According to HSE06 on r²SCAN+rVV10 geometries, polar orthorhombic (Pca21) Hf0.5Zr0.5O2 with Y on 6.25% of the cation sites, compensating vacancies on 1.56% of the O sites and uncompensated vacancies on 3.12% of the O sites (stress-free, one quasi-random Hf15Zr15Y2O61 cell, uniform polarization reversal with oxygen crossing the cation planes, through Pbcm) has a computed band gap (at the transition state) of 1.57 eV.
At the transition-state theory on optB88-vdW//r²SCAN+rVV10 level, the reaction MoO2Br2 → MoO2Br2* (in which the surface's Si-N bond parts) at a full inhibitor layer of acetic acid (bound by AcOH + NH2* → C2H3O2* + NH3; 4.3 per nm²) on amorphous Si3N4 surface with 4.3 NH2 nm⁻² and 4.3 NH nm⁻² (1.16 nm² cell, gas at 10 Pa) (remark: not checked against measurements; its edge-sharing tetrahedra may be unusually reactive; one patch of a glass that a learned potential made; the slab has a lower form; with estimated vibrations) shows an Arrhenius activation energy of the reaction from the adsorbed state at 400 °C of 1.07 eV, a base-10 logarithm of the unimolecular rate constant from the adsorbed state in s⁻¹ at 400 °C of 4.5, a log10 of the reverse rate constant in s⁻¹ at 400 °C of 3.9 and a log10 of the site-normalized forward reaction rate in s⁻¹ at 400 °C, treating the reaction as irreversible of -1.6.